DFT results

* wurtzite zinc telluride: HSE06 with spin-orbit coupling HSE06 Rashba fraction of the CBM spin texture 100 %, fraction of the CBM spin texture along a single axis (HSE06) 50 %, overall weight of one spin axis in the CB-edge spin texture with the HSE06 hybrid functional 50 %, valley splitting energy at the top of the valence band with the HSE06 hybrid functional 0.000 meV, offset of the smallest direct gap above the band gap from the HSE06 hybrid functional with spin-orbit interaction 0.00 eV
* wurtzite-derived Zn<sub>2</sub>PN<sub>3</sub>: HSE06 with spin-orbit coupling HSE06 Rashba fraction of the CBM spin texture 0.00 %